Simulation summary

| Compound | Symmetry | Case | Theory | Calculated energy gap [eV] |
|---|---|---|---|---|
| YZrCo2 | P4/mmm | (110) surface, 9.0 Å film | HSE12s | 0.0 |
| monoclinic Rb₂SrZn₂Se₄ | C2/m | - | HSE06 | 2.6 |
| orthorhombic MgGeSbAs | I2₁2₁2₁ | - | MS2 | 0.7 |
| tetragonal PdAg₈ | I4/mmm | - | PBEsol | 0.0 |
| tetragonal BaLaBi | I4/mmm | - | MS-PBEl | 0.0 |
| tetragonal BaAgBi | P4/nmm | - | mTASK | 0.0 |
| Sc₂HfCu | - | slab cut parallel to the (110) plane, approximately 9 Å thick, indexed in the ordered unit cell, with Au on the outermost Cu sites | HISS | 0.0 |
| tetragonal EuPtGe₃ | I4mm | - | TASK | 0.0 |
| orthorhombic Ba₂SnBi₂(001) surface | Immm | d_slab = 10.2 Å | MGGAC | 0.0 |
| monoclinic Ni₂Cu₃AlIn₄ | Cm | - | HISS | 0.0 |
| monoclinic Ba₈Au₂P(100) surface | C2/m | d_slab = 13.2 Å | HSE06 | 0.0 |
| triclinic Cu₂GeSTeSe | P1 | - | PBEsol | 0.0 |